First-principles data

Crystal	Symmetry	System	Theory	Remark	Result
Ca2Rh3Zn	R-3m	+2% uniaxial strain along [0001]	SCAN	-	mean density of states in a window of roughly ±0.2 eV centred on EF 0.918 states/eV per atom
ZrCr₃Al₂C₂	P3m1	-	PET-OMat-S (machine-learned potential)	-	minimum optical phonon frequency ω_min at the Γ point (imaginary modes negative) 88.09 1/cm
NaCdI₃	R3̄	-1% biaxial strain in the (0001) plane	PBEsol+D3(BJ)	-	computed energy band gap 2.27 eV
Y₂CuZn₄Ga₃	P4̄m2	-	HSE	-	formation energy -0.45 eV atom⁻¹
Sn₅Se₃Te₂	R3̄m	-	MACE-MPA-0 (machine-learned potential)	-	formation energy -0.38 eV atom⁻¹
Fe₇Pt₂Co₅	P4/mmm	at 6 GPa	GGA-PBEsol	-	a-axis lattice constant 2.699 angstrom; c lattice constant 21.83 angstrom; mass density 11.24 g/cm3; mean nearest-neighbour distance 2.428 angstrom; min. Pt–1NN distance 2.637 angstrom; longest Pt–neighbour distance in the first coordination sphere 2.699 angstrom
GaIn₄AsSb₄	R3m	+1.5% uniaxial strain along [0001]	HSE	-	computed energy band gap 0.00 eV
Cu₄Si₂SeSTe₄	Cm	-	MS-B86bl	doubtful: it includes the strain energy of another functional's geometry	formation energy -0.07 eV atom⁻¹
KHSe	Cc	-	HSE	-	computed energy band gap 3.63 eV
Ti₃Cu	Pm3̄m	-	GGA-PBEsol	-	mean density of states in a window of roughly ±0.2 eV centred on EF 1.678 states/eV per atom; mean magnitude of the group velocity on the Fermi surface 1.642 10⁵ m/s
Ta₂PdNi₃Al₂	P3m1	-	LDA	doubtful: the average over energy may be far from the value at the Fermi level itself, and can even change the other way	mean density of states in a window of roughly ±0.2 eV centred on EF 0.544 states/eV per atom
Ag₃Ni	P4/mmm	-	PET-OMat-S (machine-learned potential)	-	mean atomic volume 15.9 Å3/atom